Calculations on gaseous CHCl=CHCl (name: (Z)-1,2-dichloroethylene) with G0W0@ωB97X-D3(BJ)//ωB97X-D3(BJ) yield a binding energy of the occupied level numbered 7 from the HOMO, degenerate sets counted once of 15.9 eV, a binding energy of the occupied level numbered 8 from the HOMO, degenerate sets counted once of 17.5 eV and a binding energy of the occupied level numbered 9 from the HOMO, degenerate sets counted once of 19.3 eV.
With G0W0@ωB97X-D3(BJ)//ωB97X-D3(BJ), we obtain for gaseous Ag(PF3) (name: (trifluorophosphine)silver) (remark: not checked against measurements) a binding energy of the occupied level numbered 7 from the HOMO, degenerate sets counted once of 16.3 eV, a binding energy of the occupied level numbered 8 from the HOMO, degenerate sets counted once of 17.5 eV, a binding energy of the occupied level numbered 9 from the HOMO, degenerate sets counted once of 18.6 eV, a binding energy of the occupied level numbered 10 from the HOMO, degenerate sets counted once of 19.4 eV, a binding energy of the occupied level numbered 11 from the HOMO, degenerate sets counted once of 22.6 eV and a binding energy of the occupied level numbered 12 from the HOMO, degenerate sets counted once of 38.3 eV.
With G0W0@ωB97X-D3(BJ)//ωB97X-D3(BJ), we obtain for gaseous VI2 (name: vanadium diiodide) (remark: not checked against measurements) a binding energy of the occupied level numbered 7 from the HOMO, degenerate sets counted once of 11.7 eV, a binding energy of the occupied level numbered 8 from the HOMO, degenerate sets counted once of 12.3 eV and a binding energy of the occupied level numbered 9 from the HOMO, degenerate sets counted once of 20.8 eV.
With G0W0@ωB97X-D3(BJ)//ωB97X-D3(BJ), we obtain for gaseous HfCl(NH2)3 (name: triamidochlorohafnium) (remark: not checked against measurements) a binding energy of the occupied level numbered 7 from the HOMO, degenerate sets counted once of 16.2 eV, a binding energy of the occupied level numbered 8 from the HOMO, degenerate sets counted once of 23.7 eV and a binding energy of the occupied level numbered 9 from the HOMO, degenerate sets counted once of 25.8 eV.